DFT results

Task: estimate the ωB97X-D3(BJ) result for gaseous AlMe2(OPh)⁻ (doublet, anion of: dimethyl(phenoxo)aluminium).
Answer: ZPE 4.494 eV

Q: What does ωB97X-D3(BJ) give for gaseous Ni(PMe3)⁻ (doublet, in loosely held pieces, anion of: (trimethylphosphine)nickel)?
A: The ZPE is 3.096 eV.